Calculated properties

At the vdW-DF2 level, IrSr₂Ge (Amm2, #38) shows a density of states within about 0.2 eV of the Fermi energy of 0.562 states/eV per atom and an avg. Fermi velocity v_F of 4.033 10⁵ m/s.